Formula & Symmetry & Case & Theory & Calculated band gap [eV] \\
\hline
tetragonal SrRh2As2 & I4/mmm & (101) surface plane, 11.4 Å thick film & DFT-HSE06 & 0.00 \\
tetragonal ZrNbN & P4/nmm & (100) surface plane, 9.9 Å thick film & DFT-r2SCAN & 0.00 \\